According to PBE, BaFe2S3 (space group Cmcm) has a formation energy per atom of -0.98 eV/atom.

At the PBEsol level, ordered MgZnSn0.5Si0.5O4 (space group Imm2) shows an average volume per atom of 10.6 Å³ per atom.

According to PBEsol, a (001)-oriented surface of O6 Si2 Sn1 (space group C2/c) (7.7 Å thick) has a workfunction of 7.49 eV.

At the r2SCAN level, the (010) surface of InGaAl2Sb4 (space group Cm) (11.0 Å film) shows a calculated bandgap of 0.83 eV.

According to LDA, the Ge_Al defect (site 1 of 3) in Al3 O6 Y1 (space group R3) (x_Ge = 16.7%) has a total magnetization of the cell of 0.902 Bohr magnetons and a maximum site-projected spin moment of 0.152 Bohr magnetons.

At the LDA level, the neutral V_Se defect (site 1 of 6) in a sheet of Bi1 Sb3 Se6 (calculated in a cell of 20 atoms) shows a valence band maximum below the vacuum level of 5.04 eV.

At the r2SCAN level, O1 S5 W2 (space group I4/mmm) shows a formation energy per atom of -0.37 eV/atom.

According to PBE+D3(BJ), Ga substituting for W (site 2 of 4) in W4Se5Te3 (space group P3m1) (1 in 12) has a calculated electronic gap between occupied and empty levels of 0.000 eV.

According to HSE06, N substituting for C (site 1 of 5) in SiC (space group P3m1) (1 in 20) has a calculated largest gap near EF of 2.182 eV and a calculated electronic gap between occupied and empty levels of 0.000 eV. When undoped SiC (6H, P63mc) is measured, the band gap is 2.9 eV (298 K).

At the PBE+D3(BJ) level, the Zn_In defect (next to 1 Ga and 3 Se) in ordered In0.5Ga0.5S0.25Se0.75 (space group P3m1) (1 in every 8 substituted) (remark: doubtful: the moment doesn't fit the electron count, so bands are partly filled on this k-mesh) shows a total magnetization of the cell of 0.554 Bohr magnetons and a maximum site-projected spin moment of 0.031 Bohr magnetons.

According to PBEsol, MnFe2Ni3 (space group P2/m) has a cell length a of 4.318 angstrom, a lattice parameter b of 2.461 angstrom, a unit-cell parameter c of 6.078 angstrom, a volumetric mass density of 8.809 g cm⁻³, a nearest-neighbor distance averaged over all atoms of 2.448 angstrom and a β angle of the conventional unit cell of 90.67 degrees.

According to LAK, a 2D sheet of S1 Se1 W1 (remark: doubtful) has a valence band maximum below the vacuum level of 5.18 eV.

According to PBEsol+D3(BJ), a (11-20)-oriented surface of In2 N1 P1 (space group P3m1) (5.7 Å thick) has a conduction band minimum below the vacuum level of 4.56 eV.

At the PBE level, the (100) surface of Pb4SnS4Se (space group I4mm) (8.5 Å film) shows a nearest-neighbor distance averaged over all atoms of 2.755 angstrom, a geometric slab thickness excluding atomic radii of 7.128 angstrom and a minimum distance between any two atoms of 2.644 angstrom.

According to PBEsol, the Ti_In defect in ordered Sc0.5In0.5N (space group R-3m) (+1.6% (0001) biaxial strain ({111} of the parent cubic lattice), 1 out of 7 replaced) has a substitution energy of -2.85 eV.

According to WC, Al6 Nb1 W1 (space group P4/mmm) has a formation energy per atom of -0.27 eV/atom.